Pt8PdAl2 [C2/m]; PBEsol; volume 14.7 Å³ per atom
Ba5Ga(110) slab [P4/mmm], 11.7 Å film; LDA; density of states within about 0.2 eV of the Fermi level 1.237 states/eV per atom
Ba2PI [R-3m], neutral P antisite on the I site (PI), 28-atom cell; r2SCAN; mean outward shift of the defect site's first shell of neighbours -0.142 Å; largest shift of a host atom 0.143 Å
CoPtAl2 [P4/mmm]; PET-OMat-S (machine-learned potential) (remark: doubtful: the cell and its end members may not have kept one structure); energy of mixing from CoAl and PtAl in the Pm-3m structure 9.591 meV/atom
delafossite PdCoO2(11-20) slab [R-3m], 8.4 Å film; PBEsol; net moment 0.13 μB per atom
Ti2CrCo [Fm-3m], Zr at the Ti position (ZrTi), 1 in 16; PBEsol (remark: doubtful); net spin moment of the cell 4.152 μB
Ti2TaRuAl4 [Pmm2], neutral Al vacancy (VAl) (site 2 of 4), 32-atom cell; PBEsol; density of states within about 0.4 eV of the Fermi level 0.751 states/eV per atom
Ti2TaW3N6 [Pmm2], neutral Ta antisite on the W site (TaW) (site 2 of 2), 24-atom cell; PBEsol; density of states within about 0.4 eV of the Fermi level 0.129 states/eV per atom
YbAu2Si2, (100) film, about 11 Å thick; PBEsol; computed band gap 0.00 eV
BaZn2Sb2(11-20) slab [P-3m1], 6.8 Å film; r²SCAN+D3(BJ)-ATM; surface energy 0.54 J/m²
La3NiAl3Ge2 [P-62m]; PET-OMat-S (machine-learned potential); volume 22.3 Å³ per atom
BaTiRhP2(100) slab [I-4m2], 5.9 Å film; BEEF-vdW; density of states within about 0.2 eV of the Fermi level 0.773 states/eV per atom